An O atom (bonded to 1 In, 1 Ga and 2 Zn at 1.86 to 2.23 Å) in amorphous InGaZnO4 (defect-free, quenched sample 5) was studied in HSE06 on r²SCAN geometries (remark: such values missed their lab check; a learned potential made the glass), where its quadrupole coupling C_Q of ¹⁷O equals -1.93 MHz.